## MgCuBiS₃ [P2₁/m]
r2SCAN meta-GGA results
formation energy per atom: -0.72 eV per atom